Calculated properties

Calculations on the magnesium cadmium zinc telluride MgCd4Zn3Te8 [P3m1] with GW (G0W0 from PBE) yield a computed band gap of 1.6 eV.
Calculations on Zr3Ni4Ge2Si2 [Immm] (under biaxial strain of +3% in the (010) plane) with HSE06 yield a computed band gap of 0.0 eV.
Calculations on the titanium zirconium molybdenum sulfide Ti2ZrMoS8 [P2/m] (-2.25% axial strain in the [100] direction) with HSE06 yield a computed band gap of 0.0 eV.
Calculations on Au2TeS [Cmc2_1] with HSEsol yield a computed band gap of 0.0 eV.
Calculations on GeTiSe3 [R-3] (external pressure of 4.5 GPa) with HSE06+D3(BJ) (remark: doubtful: a missing or small moment may come from starting with too little spin, or none) yield a computed band gap of 0.0 eV.
With AM05, we obtain for Nb5Mo intermetallic [P4/mmm] a computed band gap of 0.0 eV.
With rVV10, we obtain for C4H6N6O3 [C2/c] (at 1 GPa) a computed band gap of 2.0 eV.
Calculations on the calcium scandium selenide Ca2Sc3Se6 [C2/m] with r2SCAN yield a computed band gap of 0.0 eV.
With LDA, we obtain for the magnesium zinc selenide MgZn7Se8 [I-42m] a computed band gap of 1.4 eV.
With LDA, we obtain for Au5Cu4Ge2Sb [P3m1] a computed band gap of 0.0 eV.
Calculations on TlSeS [P21/c] (at 3 GPa) with HSE06+D3(BJ) yield a computed band gap of 0.8 eV.
Calculations on Zn3STe2 [P3m1] with GLLB-SC yield a computed band gap of 0.8 eV.
Calculations on Ta2W3Mo2 intermetallic [R-3m] (under biaxial strain of +1% in the (0001) plane) with HSE12s yield a computed band gap of 0.0 eV.
With ωB97X, we obtain for the lithium magnesium fluoride Li2MgF4 [Cmmm] a computed band gap of 15.3 eV.
With LDA, we obtain for NiZnC4N4 [P4_2/mcm] (external pressure of 6 GPa) a computed band gap of 2.8 eV.
With PBEsol, we obtain for W2Si3Ge [Amm2] (+1.2% axial strain in the [100] direction) a computed band gap of 0.0 eV.
Calculations on V2MoO8 [Cmm2] (-1.5% uniaxial strain along [100]) with GLLB-SC yield a computed band gap of 2.3 eV.
With HSE06, we obtain for Sc5Cu4Al intermetallic [P4/mmm] (+4.5% axial strain in the [100] direction) a computed band gap of 0.0 eV.
Calculations on the magnesium zinc mercury telluride MgZnHg2Te4 [I-42m] (under biaxial strain of +3% in the (001) plane) with WC yield a computed band gap of 0.4 eV.
Calculations on SiS2 [I4/mcm] with PBEsol+D3(BJ)+SOC yield a computed band gap of 2.9 eV.
With PBEsol+DMFT, we obtain for the iron cobalt germanide Fe3Co4Ge [P4/mmm] a computed band gap of 0.0 eV.
Calculations on Lu4GeAsSe2 [P2/m] with HSE06 yield a computed band gap of 0.0 eV.
Calculations on KScSiSe2S2 [P21] with HSEsol yield a computed band gap of 2.9 eV.
With PBEsol, we obtain for the lanthanum zinc hafnium arsenide LaZnHfAs3 [P2_1/m] (-1.2% axial strain in the [001] direction) a computed band gap of 0.0 eV.
Calculations on C10H10AuN2Se8 [P-1] with HSE06+D3(BJ) yield a computed band gap of 0.2 eV.
With HSE06+D3, we obtain for SnCl3Br [Pmn2_1] (external pressure of 0.5 GPa) a computed band gap of 4.3 eV.
With MS1, we obtain for CTe2 [Pbcn] (external pressure of 1 GPa) a computed band gap of 0.5 eV.
With M06-SX, we obtain for MgZn3SeTe3 [P3m1] a computed band gap of 1.7 eV.
With r2SCAN, we obtain for Fe5Al6 [Immm] (-0.5% biaxial strain in the (010) plane) a computed band gap of 0.0 eV.
With r2SCAN, we obtain for PbGe3Si14C2 [Pm] (under biaxial strain of +2% in the (100) plane) a computed band gap of 0.0 eV.
With optB88-vdW, we obtain for B2 WMo [Pm-3m] (+1% biaxial strain in the (001) plane) a computed band gap of 0.0 eV.
With HSE06, we obtain for Ti2WSi3C6 [P3m1] (at the lattice parameters of Hf2WSi3C6) a computed band gap of 0.0 eV.